At the r²SCAN level, Nb4CoP (P4/mcc) shows a superconducting gap parameter Δ of 0.41 meV, a relative width of the superconducting gap distribution of 27 %, a London penetration length of 100 nm, a superconducting coherence length of 71 nm, a renormalized Sommerfeld coefficient γ0(1 + λep) of 16 mJ/(K² mol of formula units) and a density of states at the Fermi level for both spins of 0.73 per eV per atom. At the r²SCAN level, HfTa3C4 (Pm-3m) shows an rms vibrational amplitude of hafnium along a single axis at T = 298 K of 0.045 Å, an rms vibrational amplitude of tantalum along a single axis at T = 298 K of 0.054 Å and an rms vibrational amplitude of carbon along a single axis at T = 298 K of 0.057 Å. According to r²SCAN, Sn2OF5 (C2/m) has a highest phonon frequency ω_max of 744 cm^-1, a mean phonon frequency of 282 cm^-1, a θD (from mean phonon frequency) of 540 K, a width of the largest phonon bandgap of 94 cm^-1, a ZPE of 52.4 meV atom⁻¹ and a cV(298 K) of 0.475 kJ/(kg K). According to r2SCAN+rVV10, α-platinic oxide (P-3m1) (temperature: 300 K) has a size of cubic forces relative to harmonic forces in per cent for classical thermal motion of 11, a 4ph percentage of the scattering rate of heat-carrying modes of 4 and a coherences' conductivity κC as a percentage of total lattice thermal conductivity of 0.00.